DFT results

When a sheet of WMoS4 in Cm (2 layers) is calculated with PBE+D3(BJ) (remark: doubtful), the conduction-band effective mass is 0.75 m_e.

We ran PBE+D3(BJ) on W2S3Se in Cm (remark: doubtful) and found that its conduction-band effective mass is 0.50 m_e.

When In6AlGaN8 in Cm is calculated with r²SCAN, the conduction-band effective mass is 0.08 m_e.

When a sheet of SiS2 in P42/nmc (2 layers) is calculated with RPBE+D3, the conduction-band effective mass is 0.28 m_e.

When a 2D form of 2H-tin(IV) sulfide (thickness of 2 layers) is calculated with PBE+D3(BJ), the conduction-band effective mass is 0.39 m_e.

When Mg3ZnSe4 in P-43m is calculated with mBJ, the conduction-band effective mass is 0.25 m_e.

When Sc3Al2N5 in C2/m is calculated with PBEsol, the conduction-band effective mass is 0.30 m_e.

When Tl2Ga2Te3Se in Fmm2 is calculated with PW91 (remark: doubtful: the gap is so narrow that the bands may be inverted), the conduction-band effective mass is 0.14 m_e.

We ran r2SCAN+D3(BJ) on a 2D form of copper iodide-V (layer number N = 1) and found that its conduction-band effective mass is 0.35 m_e.

We ran LDA on a 2D form of 3R-tungsten disulphide in R3m (layer number N = 1) and found that its conduction-band effective mass is 0.27 m_e.

We ran PBE+U on Cu3AgSO in R3m (remark: doubtful: it relaxed to a cell whose proportions differ from the given one's by over 8%) and found that its conduction-band effective mass is 0.53 m_e.

When Be2SiGeAs4 in I-4 is calculated with PBE, the conduction-band effective mass is 0.30 m_e.

When AlInGa2Zn2O8 in C2/m is calculated with PBE+U, the conduction-band effective mass is 0.24 m_e.

We ran PBEsol on SnSi2N4 in Pm and found that its conduction-band effective mass is 0.39 m_e.

We ran PBEsol on LaYSc2O6 in Pmn2_1 and found that its conduction-band effective mass is 1.75 m_e.

When Pb3Sn2Se3S2 in Cm is calculated with r²SCAN, the conduction-band effective mass is 0.14 m_e.